DFT-HSE06 predicts that Mg7H12F2 (space group P2/m) has a V/N of 10 A^3/atom.
DFT-r2SCAN predicts that Rh2Ag5AlSi2 (space group P4/mmm) has a V/N of 15 A^3/atom.